Calculated properties

With DFT-PBEsol, we obtain for cobalt silicide (Co5Si3) (Cmmm) a formation energy per atom of -0.58 eV per atom.
Calculations on PbSrAsSbO6 (F-43m) with DFT-HSE06 yield a formation energy per atom of -1.50 eV per atom.
With DFT-r2SCAN, we obtain for ordered Ba0.5Sr0.5ScF5 (C2) a formation energy per atom of -4.23 eV per atom.
With MACE-MPA-0 (machine-learned potential), we obtain for Nb5Mn4Cu (P4/mmm) a formation energy per atom of -0.07 eV per atom.
With MACE-MPA-0 (machine-learned potential), we obtain for Fe3Zn (Fm-3m) a formation energy per atom of 0.05 eV per atom.
Calculations on C6H11NS5 (P1) with rVV10 yield a formation energy per atom of -0.09 eV per atom.
With SevenNet-l3i5 (machine-learned potential), we obtain for RhAu4 (Immm) a formation energy per atom of 0.09 eV per atom.
Calculations on Ta2Pd4Cu3 (C2/m) with DFT-PBEsol yield a formation energy per atom of -0.30 eV per atom.